According to DFT-PBEsol, Al on the Si sublattice at the (011) twin in C54 TiSi2 (areal solute density 0.88 atoms/nm², lattice parameters ordered a < b < c) (remark: not checked against measurements; the solute's site lies off the boundary plane) has a segregation energy at the most favorable site relative to the corresponding bulk TiSi2 site, negative if segregating of 0.00 eV.